Computed values

- CaIr2SiPb (space group I4mm): vdW-DF-cx volume per atom 20 A^3/atom
- PtPdSn₄ (space group P4/mmm): r²SCAN volume per atom 23 A^3/atom
- In2MnSnS4 (space group I-42m): HSE06 volume per atom 25 A^3/atom
- Sn3Ge5 (space group Cm): r²SCAN volume per atom 27 A^3/atom
- TiRuAl₂ (space group Fm3̄m): PET-OMat-S (machine-learned potential) volume per atom 15 A^3/atom
- Y₂PdPtAu₂Ag₂ (space group C222): MACE-MPA-0 (machine-learned potential) (remark: doubtful: it relaxed to a cell whose proportions differ from the given one's by over 8%) volume per atom 20 A^3/atom
- SrRhSi6 (space group P4/mmm): r²SCAN volume per atom 17 A^3/atom
- Ba₄O₃ (space group P4̄3m), (111) biaxial strain, ε = +3.6%: LDA volume per atom 30 A^3/atom